{"formula": "GaSiO3(11-20)", "sg": "P-31m, trigonal", "case": "slab thickness = 9.4 Å", "xc": "LAK", "remark": "doubtful: it includes the strain energy of another functional's geometry", "surface energy [J/m²]": 1.2}
{"formula": "Ga5AlAs2Sb4", "sg": "Pm", "case": "neutral Sb interstitial, 24-atom cell, from the pure elements", "xc": "optB86b-vdW", "remark": "doubtful: it includes the strain energy of another functional's geometry", "formation energy [eV]": 2.7}
{"formula": "ZrSHBr", "case": "neutral S antisite on the Br site in a sheet, 48-site supercell, all Δμ = 0 relative to the elemental phases", "xc": "PBEsol", "formation energy [eV]": 1.1}
{"formula": "Ge2Bi2Se5", "case": "2D sheet", "xc": "PBEsol", "ionization energy [eV]": 5.4}
{"formula": "Zr5Zn(110)", "sg": "P4/mmm, tetragonal", "case": "slab thickness = 4.5 Å", "xc": "r2SCAN", "work function [eV]": 4.0}
{"formula": "Mn2RuC6N6", "sg": "P-31m, trigonal", "case": "neutral N antisite on the C site, 30-site supercell, all Δμ = 0 relative to the elemental phases", "xc": "r2SCAN+rVV10", "remark": "doubtful: it includes the strain energy of another functional's geometry", "formation energy [eV]": 1.1}
{"formula": "Ni7Al3", "sg": "C2/m, monoclinic", "xc": "HSE06", "density of states within about 0.2 eV of the Fermi level [states/eV per atom]": 0.312}
{"formula": "ZrTi2TaN4", "sg": "P2/m, monoclinic", "case": "vanadium incorporated on the Ta sublattice, substitution level 1/4", "xc": "r2SCAN", "lattice constant a [Å]": 5.329, "lattice constant b [Å]": 3.080, "lattice constant c [Å]": 5.349, "mean distance from the doped site to its 6 nearest neighbours [Å]": 2.186, "change in volume per atom [%]": -0.629}
{"formula": "Cs2SnBr4I2(100)", "sg": "I4/mmm, tetragonal", "case": "slab thickness = 4.0 Å", "xc": "HSE06", "surface energy [J/m²]": 0.1}
{"formula": "TaIrAl", "sg": "P-62m, hexagonal", "xc": "MVS", "density of states within about 0.2 eV of the Fermi level [states/eV per atom]": 0.348}
{"formula": "HfCuSi2(100)", "sg": "P4/nmm, tetragonal", "case": "slab thickness = 9.1 Å", "xc": "HSE06", "remark": "doubtful: it includes the strain energy of another functional's geometry", "surface energy [J/m²]": 2.2}
{"formula": "Ca4AuSnN2", "sg": "Amm2", "case": "(110) surface, 4.3 Å film", "xc": "PBEsol", "work function [eV]": 3.2}
{"formula": "NaBeAs", "sg": "P63/mmc, hexagonal", "case": "Sr incorporated on the Na sublattice, substitution level 1/8", "xc": "PET-OMat-S (machine-learned potential)", "substitution energy [eV]": -0.9}
{"formula": "SrB2C2(100)", "sg": "I4/mcm, tetragonal", "case": "slab thickness = 10.8 Å", "xc": "LAK", "electron affinity [eV]": 3.1}
{"formula": "In6Al2P5As3", "sg": "P1, triclinic", "case": "Si incorporated on the Al sublattice (next to 2 As and 2 P), substitution level 1/4", "xc": "HSE06", "remark": "doubtful: it includes the strain energy of another functional's geometry", "substitution energy [eV]": 2.2}
{"formula": "BaCu2Al3", "sg": "P6/mmm, hexagonal", "case": "Li incorporated on the Cu sublattice, substitution level 1/12", "xc": "r2SCAN", "density of states within about 0.4 eV of the Fermi level [states/eV per atom]": 0.338}
{"formula": "Hf4Ti15MnNb4N24", "sg": "I4mm, tetragonal", "xc": "HSE06", "largest spin moment on one atom [μB]": 4.102}
{"formula": "AlVO4", "sg": "Pnc2, orthorhombic", "case": "neutral Al antisite on the vanadium site, 24-site supercell, all Δμ = 0 relative to the elemental phases", "xc": "r2SCAN+rVV10", "remark": "doubtful: it includes the strain energy of another functional's geometry", "formation energy [eV]": 2.3}
{"formula": "CaY4Rh5(101)", "sg": "P4/mmm, tetragonal", "case": "slab thickness = 10.0 Å", "xc": "HSE06", "work function [eV]": 3.0}
{"formula": "CaGa2SiN4(100)", "sg": "I-42m, tetragonal", "case": "slab thickness = 12.3 Å", "xc": "TASK", "electron affinity [eV]": 3.8}
{"formula": "Ti2Se3", "sg": "R-3c", "case": "(11-20) surface, 12.5 Å film", "xc": "r2SCAN", "density of states within about 0.2 eV of the Fermi level [states/eV per atom]": 0.637}
{"formula": "K3RbAuBr2Cl", "sg": "Pm, monoclinic", "xc": "r2SCAN", "mean distance from Rb to its 6 nearest neighbours [Å]": 3.371, "mean distance from K to its 6 nearest neighbours [Å]": 3.297}
{"formula": "Cu2ZnGeS3Te", "sg": "Cm", "case": "neutral Zn vacancy, 32-atom cell", "xc": "HSE06", "remark": "doubtful: the run may have ended in a false, metastable or unconverged electronic or spin state", "calculated widest gap near the Fermi level [eV]": 1.002, "calculated gap between filled and empty levels [eV]": 0.000}
{"formula": "rhombohedral Sb", "case": "Al at a substitutional site, substitution level 1/32", "xc": "r2SCAN", "substitution energy [eV]": 0.3}
{"formula": "Al2SbBi(110)", "sg": "I-42d, tetragonal", "case": "slab thickness = 17.7 Å", "xc": "LDA", "remark": "doubtful: it includes the strain energy of another functional's geometry", "surface energy [J/m²]": 0.6}
{"formula": "MgHfBi", "sg": "I4/mmm, tetragonal", "case": "Zr incorporated on the Hf sublattice, substitution level 1/10", "xc": "LDA", "remark": "doubtful: it includes the strain energy of another functional's geometry", "substitution energy [eV]": -0.3}
{"formula": "TaPt8", "sg": "I4/mmm", "case": "(001) surface, 5.9 Å film", "xc": "SG4", "remark": "doubtful: it includes the strain energy of another functional's geometry", "surface energy [J/m²]": 2.6}
{"formula": "Li4OBr2(100)", "sg": "I4/mmm, tetragonal", "case": "slab thickness = 9.7 Å", "xc": "PBEsol", "ionization energy [eV]": 5.6}
{"formula": "MnFeAl2", "sg": "I-4m2", "case": "(100) surface, 3.6 Å film", "xc": "PBEsol", "surface energy [J/m²]": 2.1}
{"formula": "NaSbSe2", "sg": "C2/m, monoclinic", "xc": "optB88-vdW", "onset of strong absorption (10 per μm) [eV]": 1.702, "reflectance at 589 nm [%]": 49.03, "refractive index at 589 nm": 5.247, "extinction coefficient at 589 nm": 1.466, "refractive index at 193 nm": 0.932, "extinction coefficient at 193 nm": 1.088}
{"formula": "Ag4Sc4CdIn3Al4", "sg": "Immm, orthorhombic", "xc": "PET-MAD-S 1.6 (machine-learned potential)", "transverse speed of sound in a polycrystal [km/s]": 2.484, "elastic Debye temperature [K]": 306.9}
{"formula": "InAl3AsSb3", "sg": "Pm", "case": "Ga substituting for Al (next to 1 As and 3 Sb), 1 in 12", "xc": "GW (G0W0 from r2SCAN)", "calculated widest gap near the Fermi level [eV]": 0.869, "calculated gap between filled and empty levels [eV]": 0.869}